Calculated properties

With PBE, we obtain for the (11-20) face of Pb$_2$SSe in R-3m (t$_{film}$ = 8.6 Å) an electron affinity (EA) of 3.43 eV.
With LDA, we obtain for the neutral indium vacancy in tetragonal InGaAl2N4 in P-42m (32-atom cell, from the pure elements) (remark: doubtful: it includes the strain energy of another functional's geometry) a defect formation enthalpy ΔH$_f$ of 6.66 eV.
Calculations on Y$_2$InGa$_9$N$_{12}$ in P1 with PBE yield an average distance between Y and its 4 nearest neighbours of 2.212 Å.
With PBEsol, we obtain for V$_{\mathrm{Ti}}$ (q = 0) in TiGeO$_4$ in Cmmm (vs. pure elements, 24 atoms/cell) a defect formation enthalpy ΔH$_f$ of 14.94 eV.
Calculations on CsPbF$_3$ in Amm2 with PBE yield a ΔH$_f$ of -2.53 eV per atom.
With PBEsol+U, we obtain for HfZrTi$_2$O$_8$ in Pmmm (remark: doubtful: it includes the strain energy of another functional's geometry) a ZrTiO$_4$–HfTiO$_4$ mixing energy (Pmmm endmembers as reference) of -0.245 meV per atom.
Calculations on the (100) surface of K2S3 in Cmc21 (10.7 Å film) with PBE0@PBE yield an ionization potential of 5.80 eV.
With SCAN, we obtain for a sheet of WMoS2Se2 in Cm (1 layer) an average electron effective mass of 0.40 m_0.